KCsLiVTe₄ (space group I4̄) | GGA-PBEsol | me* 1.14 m₀
Pb₂HfSnO₆ (space group Imm2) | r²SCAN | me* 0.39 m₀
AgAsN₂ (space group I4̄2d) | LDA | me* 0.18 m₀
Sr₂CdO₃ (space group Immm) | SCAN+rVV10 | me* 0.34 m₀
Ca₃MgAs₂N₆ (space group P1) | GGA-PBEsol | me* 0.34 m₀
Hg₃GeO₄ (space group P1) | HSE06+D3(BJ) | me* 0.52 m₀
SrZn₂P₂ (space group P3̄m1), under 3 GPa | PBEsol+D3(BJ) | me* 0.32 m₀
Y2Se2Te (space group Immm) | LDA | me* 0.33 m₀